crystal  space group  functional  lattice thermal conductivity κ_a at 300 K (Boltzmann transport, HSE06 hybrid functional) [W/(m K)]  BTE-calculated LTC along the b axis at 300 K using HSE06 [W/(m K)]  c-axis κ_l at T = 300 K obtained by solving the BTE at the HSE06 level [W/(m K)]  phonon mean free path at which the normalized cumulative κ_L reaches 0.5 (BTE with HSE06, T = 300 K) [nm]  isotropic average of κ_l at 300 K in the absence of isotopic disorder (HSE06 Boltzmann transport calculation) [W/(m K)]  relative contribution of four-phonon processes to the scattering of heat-carrying modes at 300 K, from the Boltzmann transport equation with HSE06 [%]
AlAgTe₂  I4̄2d  hybrid DFT (HSE06)  2.04  2.04  1.90  90.1  2.00  21.1